Simulation summary

BaSmAgS3 (Cmcm) was studied in r2SCAN+rVV10 shifted to the HSE06 gap (remark: 4f levels left out), where its computed onset–gap separation (E_onset − E_gap) equals 0.45 eV, its photon energy hν at the 10 per micron onset of direct absorption equals 3.90 eV, its absorption coefficient at 589 nm from direct transitions equals 0.00 per μm and its theoretical maximum power conversion efficiency of a 0.5 μm thick solar cell from direct absorption equals 4.9 %. BaZrF6 (Cmme) was studied in DFT-HSE06, where its computed smallest direct gap equals 8.77 eV and its computed band gap with SOC equals 8.70 eV.